Computed values

Q: What does r2SCAN+rVV10 give for a Co atom (bonded to 5 C and Co) of intact adsorbed dicobalt hexacarbonyl tert-butylacetylene on Ir(111)-(2×2) with 0.25 ML of O in fcc sites (coverage 0.98 × 10¹⁴ cm⁻²) (remark: at best metastable, as a reacted form is lower)?
A: The vertical position with respect to the top non-H surface atom prior to adsorption is 1.5 Å.

Q: What does rev-vdW-DF2 give for Sn on one Ti site 2.2 Å below the TiN(100) surface (remark: this method missed its lab check on pure metals)?
A: The Sn-for-Ti substitution energy vs. α-Sn(s) and Ti(s) is 7.41 eV and the segregation energy ΔE_seg referenced to a like site 4.2 Å beneath the surface (negative values favour this site) is 0.36 eV.

Q: What does rev-vdW-DF2//r2SCAN+rVV10 give for the removal of one surface atom as HfF4(g) on initially bare HfN(100), after adsorbing 29.4 F per nm² (0.81 nm² cell) (remark: not checked against measurements; a rebuilt layer, which a real surface needn't reach; an upper bound; the slab may be too thin)?
A: The ΔE_removal at the most favorable site found, with any ligands drawn from the surface is 2.36 eV.

Q: What does PBEsol on HSE06 geometries give for a pair made of a carbon antisite on the silicon site and magnesium at the silicon position in 4H-silicon carbide (P63mc) (4H polytype, q = 0, S = 1, h and k sites of the Si sublattice, near-C1 symmetry) (remark: such values missed their lab check; the ground state is unsure; not corrected for spin contamination)?
A: The axial ZFS DSS from the spin-spin interaction alone is 1165 MHz and the unsigned ZFS E value (electron spin dipolar term only) is 221 MHz.

Q: What does r2SCAN on r2SCAN+rVV10 geometries give for a surface O atom (bonded to Zn, and to Ti of the adsorbate; accepting an H bond from O; 0.1 Å below the adsorbate-free surface's top heavy atom) beside the adsorbed product of the step O-H* + TiCl4 → O-TiCl3* + HCl on hydroxylated wurtzite ZnO(10-10) (OH_t 3.0 nm⁻², OH_br 3.0 nm⁻², H2O 3.0 nm⁻²) (coverage 0.75 × 10¹⁴ cm⁻²) (remark: the product may have lower forms)?
A: The ground-state QTAIM charge of O is -1.08 e and the atoms-in-molecules (AIM) charge on O with the core vacancy present and its charge counted is -0.69 e.

Task: estimate the r2SCAN+rVV10 result for BMe3 adsorbed on bare monoclinic HfO2(-111) (not dissociated, surface concentration 0.76E14 cm-2) (remark: not checked against measurements).
Answer: adsorption energy E_ads (negative = exothermic) -1.38 eV

Task: estimate the r²SCAN result for an O atom (bonded to 1 In and 2 Ga at 1.87 to 2.18 Å) in amorphous In-Ga mixed oxide with a molar In-to-Ga ratio of 2:1 (quenched sample no. 6, free of defects) (remark: such values missed their lab check; a learned potential made the glass).
Answer: ¹⁷O C_Q 5.91 MHz and electric field gradient asymmetry parameter 0.52

Q: What does ωB97M-V/SMD//B3LYP-D4 give for the splitting of Zn(OH)(H2O)2-OZn(OH)(H2O)2 at the Zn-O linkage by aqueous HF etchant (cluster model for IGZO, ITO and other In, Ga, Zn or Sn oxides) (extra explicit H2O: 3, etchant: 1 mol/L, path: alternative to lowest found, mechanism: metal binds incoming group first) (remark: this method missed its lab check; the metal has fewer neighbors than in many solids, so may react far more easily than its film; the metal may hold too few waters; ωB97M-V's barriers on metals are below measured ones; forms with a further bridge, which can be much lower, were left out)?
A: The ΔG‡(25 °C, largest rise from reactants or any earlier minimum) is 33.5 kJ mol⁻¹.

Task: estimate the transition-state theory on r2SCAN+rVV10 result for the reaction Si-H + NH3 → Si-NH2 + H2 of one molecule with one Si-H bond in Si52N56H16 model of Si-rich a-SiN:H with 13% hydrogen content (at one 1.49 Å bond picked for a low product, with the attacked Si bonded to 1 H, 2 N and 1 Si, and the leaving H to 1 Si) (remark: not checked against measurements; the glass is a bond-switching model; no tunnelling or back reaction).
Answer: lg A at 900 °C (prefactor A in s⁻¹, incl. ZPVE contribution) 12.4

Task: estimate the optB88-vdW//rev-vdW-DF2 result for the reaction Rh(hfac)(CO)2* → Rh(CO)2* + hfac* on Rh(211) precovered with 4.5 Si per nm² (1.78 nm² cell, hfac: hexafluoroacetylacetonate) (remark: the same calculation in rev-vdW-DF2 missed its lab check on clean surfaces' barriers; DFT didn't follow the whole path).
Answer: activation barrier relative to the adsorbed reactant 0.46 eV and transition-state energy relative to the gas-phase reactant -2.87 eV

Task: estimate the ωB97X-D3(BJ) result for the reactant complex of the gas-phase oxidative addition Rh(EtCp)(CO) + HI → RhH(EtCp)I(CO) (singlet state).
Answer: entropy relative to the separated reactants at 298 K and 1 bar -144.0 J/(mol K) and sum of Hirshfeld charges on the atoms of the first reactant -0.16 e

Q: What does r2SCAN+rVV10//rev-vdW-DF2 give for the reaction MoF6* + SiI3* → MoF5* + SiFI3* on Si-terminated Mo5Si3(110) (remark: this method puts whole depositions too far uphill)?
A: The reaction energy at infinite separation of the adsorbed species is -0.17 eV.

Task: estimate the PBEsol ΔSCF on r2SCAN+rVV10 geometries result for a C atom (bonded to 3 H and C) of intact adsorbed Si(nPr)(OMe)3 on pristine molybdenum (110) substrate (coverage 0.65 × 10¹⁴ cm⁻²) (remark: not checked against measurements; at best metastable, as a reacted form is lower; a charge-transfer final state, so the main line may lie higher).
Answer: core-level C 1s binding-energy shift (relative to C bonded to 3 H and C in gaseous Si(nPr)(OMe)3, after adding the adsorbate-free surface's work function) 0.72 eV

Q: What does transition-state theory on HSE06-D3(BJ)//r2SCAN+rVV10 with a ωB97M-V cluster correction give for the reaction O-SiMeCl2* + NH3 → O-SiMeCl(NH2)* + HCl (co-reactant's ligand exchange; following O-H* + SiMeCl3 → O-SiMeCl2* + HCl; the grafted Si is bonded to one O of the surface) on α-cristobalite SiO2(101) with a single-silanol surface concentration of 4.9 × 10¹⁴ cm⁻² (A_cell = 1.63 nm²) (remark: r2SCAN+rVV10 missed its lab check on barriers; the products lie above the transition state; this method's largest rise lies between other states)?
A: The common logarithm of the rate coefficient in s⁻¹ for reaction from the adsorbed state at T = 300 °C is 3.9 and the common logarithm of the rate coefficient in s⁻¹ for reaction from the adsorbed state at T = 400 °C is 4.8.

Q: What does LAK on r2SCAN geometries give for an O atom (bonded to 3 Ga; 2.76 Å from the defect) at interstitial H (charge -1; as H on metal; nearest metals Ga at 1.5 Å, Ga at 2.7 Å, Ga at 2.9 Å, In at 3.2 Å and Ga at 3.3 Å) in amorphous In-Ga mixed oxide with a molar In-to-Ga ratio of 1:5 (remark: such values missed their lab check; a learned potential made the glass; usually not the lowest form at this charge; includes a lasting rearrangement of the glass)?
A: The ¹⁷O C_Q is 5.67 MHz.

Task: estimate the LAK ΔSCF on r2SCAN geometries result for a Ga atom (with a share of the trapped electrons; neighbours O at 1.83, 1.91 and 1.97 Å; nearest metal Zn at 2.34 Å; 4.07 Å from the defect) at interstitial H (charge -1; as a hydroxyl; nearest metals Zn at 2.2 Å, Zn at 2.3 Å, Zn at 2.4 Å, Zn at 2.5 Å and Zn at 2.8 Å) in amorphous Ga-Zn mixed oxide with a molar Ga-to-Zn ratio of 1:1 (remark: not checked against measurements; a learned potential made the glass; metals trap two of the electrons; includes a lasting rearrangement of the glass; without the cell's charged background, about 0.2 eV higher per unit of positive charge).
Answer: core-electron binding energy shift ΔCEBE of Ga 2p from the Ga mean in the defect-free film -0.56 eV